Computed values

Q: What does r2SCAN+rVV10 give for a (110)-oriented AlMnV<sub>4</sub> surface in #123 (4.2 Å film)?
A: The density of states within about 0.2 eV of the Fermi level is 1.568 states/eV per atom.

Task: estimate the HISS result for a (100)-oriented slab of AlInO<sub>3</sub> (about 10 Å thick (on the ordered crystal's own axes), with S for the outermost O).
Answer: ionization energy 7.69 eV

Task: estimate the HSE result for a (010)-oriented Cd<sub>2</sub>MgSSe<sub>2</sub> surface in #44 (12.6 Å film).
Answer: mean distance to the nearest neighbour 2.541 Å, distance between the film's outermost nuclei 10.83 Å and shortest distance between two atoms 2.488 Å

Q: What does r2SCAN+SOC give for arsenic replacing silicon in Al<sub>3</sub>Ca<sub>4</sub>Si in #25 (1 in 4) (remark: doubtful: it includes the strain energy of another functional's geometry)?
A: The substitution energy is -1.40 eV.

Task: estimate the HSE result for GaAl5PAs5 in Pmm2.
Answer: theoretical widest gap near the Fermi level 2.059 eV and theoretical gap between filled and empty levels 2.059 eV

Q: What does r²SCAN give for a (110)-oriented slab of NbTi<sub>2</sub>Sb (about 10 Å thick (on the ordered crystal's own axes), with P for the outermost Sb)?
A: The theoretical band gap is 0.00 eV.

Task: estimate the HSE result for a neutral Li interstitial in MgCd7Se6Te2 in C2 (32-atom cell).
Answer: theoretical gap between filled and empty levels 0.000 eV

Q: What does r2SCAN+SOC give for the (10-11) surface of PdTl2F6 in P-3m1 (10.4 Å film)?
A: The ionization energy is 7.83 eV.

Task: estimate the GGA-PBEsol result for a neutral Li vacancy in LiYW2O8 in P2/c (48-atom cell, from the pure elements).
Answer: formation energy 5.53 eV

Task: estimate the r²SCAN result for SrCuTaS4 in P21/m.
Answer: volume 26.4 Å³ per atom

Q: What does r2SCAN+rVV10 give for lead replacing aluminum in AlGa<sub>3</sub>N<sub>2</sub>P<sub>2</sub> in #38 (1 in 4)?
A: The net spin moment of the cell is 0.926 μB and the largest spin moment on one atom is 0.184 μB.

Task: estimate the LDA result for a neutral vacancy on the strontium sublattice (5-fold site) in Sn<sub>3</sub>Sr<sub>5</sub> in #69 (32-atom cell) (remark: doubtful: the moment doesn't fit the electron count, so bands are partly filled on this k-mesh).
Answer: net spin moment of the cell 0.665 μB and largest spin moment on one atom 0.125 μB